DFT results

r²SCAN+rVV10 gives tetragonal CoCaSi [No. 129] a formation energy per atom of -0.47 eV per atom.